DFT results

r2SCAN+rVV10 predicts that a Cl atom (bonded to 4 Ta of the surface) of reacted TaCl5 (split into Cl3Ta (on Ta) and 2 × Cl (on Ta)) on clean Ta(110) (θ = 0.81 nm⁻²) (remark: other products may be lower) has a shortest adsorbate–surface Cl–Ta distance of 2.54 Å, a maximum bond length r_max(Cl–Ta_surf) of 2.97 Å and a height along the surface normal, measured from the adsorbate-free slab's topmost heavy atom of 1.9 Å.